GGA-PBEsol gives Pt$_{Cd}$ in wurtzite-stannite CdCu$_2$S$_4$Si (1 out of 4) an energy of substitution of 1.98 eV. PET-MAD-S 1.6 (machine-learned potential) gives AgAlCd$_2$Se$_4$ (I-42m, #121) a modulus of rigidity (Hill average) of 16.48 GPa, a Hill-averaged Young's modulus of 44.64 GPa, a C$_{11}$ of 65.88 GPa, a C$_{12}$ of 44.33 GPa, a C$_{13}$ of 44.83 GPa and a C$_{33}$ of 61.29 GPa. r²SCAN+rVV10 predicts that Na$_{Pb}$ in PbSe$_2$ (I4/mcm, #140) (1 out of 8) has an energy of substitution of -0.85 eV. MS-B86bl predicts that a LaPt$_2$ScZn(100) slab (I-4m2, #119) (thickness t = 4.1 Å) (remark: doubtful: it includes the strain energy of another functional's geometry) has a γ$_{surf}$ of 1.15 J/m^2. r2SCAN meta-GGA gives Al$_9$Ni$_4$Pt$_2$ (R3, #146) a volume of 14.4 Å³/atom. GGA-PBEsol gives Ni$_{Pd}$ in Ca$_2$Pd$_2$Sr (P4/mbm, #127) (1 out of 12) an energy of substitution of 1.39 eV. GGA-PBEsol gives S$_{O}$ in Ba$_2$O$_6$RuSr (R-3, #148) (1 out of 18) (remark: not the ground state) a unit-cell parameter a of 6.028 angstrom, a c of 14.75 angstrom, an avg. dopant–NN distance of 2.381 angstrom and a relative change in volume per atom of 3.619 %. HSE06 hybrid DFT gives Cu$_{Pt}$ in HfNi$_4$Pt (F-43m, #216) (1 out of 4) an electronic density of states near the Fermi level (within about 0.4 eV) of 0.521 states/eV per atom. r²SCAN+SOC predicts that a neutral Pd-on-Hf antisite (15-fold site) in Hf2TiPd4As4 (P1) (33-atom cell, from the pure elements) (remark: doubtful: it includes the strain energy of another functional's geometry) has a formation enthalpy of 2.45 eV. rev-vdW-DF2 predicts that a sheet of SnTe2 (R-3m) (1 layer) has a WF of 5.19 eV. DFT-LDA gives Hf$_{Sn}$ in chalcopyrite As$_2$SnZn (1 out of 8) a computed E$_{LUMO}$ − E$_{HOMO}$ of 0.154 eV. GGA-PBEsol predicts that a CuLaSrTe$_3$(010) slab (P2$_1$/m, #11) (thickness t = 6.6 Å) has a computed electronic band gap of 0.80 eV. GGA-PBEsol predicts that an OSc$_4$(110) slab (Cmce, #64) (thickness t = 8.4 Å) has a γ$_{surf}$ of 1.63 J/m^2. r2SCAN meta-GGA predicts that AuMg$_6$Pt$_5$ (P2/m, #10) has an electronic density of states near the Fermi level (within about 0.4 eV) of 0.228 states/eV per atom. SevenNet-0 (machine-learned potential) gives a EuGa$_4$(100) slab (I4/mmm, #139) (thickness t = 8.6 Å) a γ$_{surf}$ of 0.52 J/m^2. r²SCAN0 gives Ga$_7$P$_4$Sb$_3$ (Cm, #8) a computed widest DOS gap near the Fermi level E$_F$ of 0.882 eV and a computed E$_{LUMO}$ − E$_{HOMO}$ of 0.882 eV.